Calculated properties

compound  space group  case  functional  remark  result
cubic CaMg3  #225  -  PET-OMAD-S (machine-learned potential)  without LO-TO splitting  highest Γ-point phonon frequency 229 cm^-1
trigonal In2Ga4P3Sb3  #156  -  PET-OMat-S (machine-learned potential)  -  E_form -0.19 eV atom⁻¹
HfS3  P21/m  +4.5% uniaxial strain along [010]  r2SCAN+D3(BJ)  -  E_strained − E_unstrained 18.61 meV/atom; uniaxial stress σ (positive in tension) 6.348 GPa
orthorhombic PrNiC2  #38  -  hybrid DFT (HSE06)  -  mean density of states in a window of roughly ±0.2 eV centred on EF 0.271 states/eV per atom; spin polarization near the Fermi level -0.56 %; maximum local spin moment 1.982 Bohr magnetons
CsNaPdH2  I4mm  +0.75% biaxial strain in the (001) plane  r2SCAN+D3(BJ)-ATM  -  V/N 22.1 Å³/atom
tetragonal ordered Hf0.5Ti0.5Ir2Zn  #123  -  DFT (PBEsol)  -  incompressibility 243 GPa
LaAu2In2  I4/mmm  -  DFT (PBEsol)  -  incompressibility 91 GPa
orthorhombic TiTaP  #59  -  DFT (PBEsol)  -  lowest zone-center optical phonon frequency (negative if imaginary) 127.0 cm^-1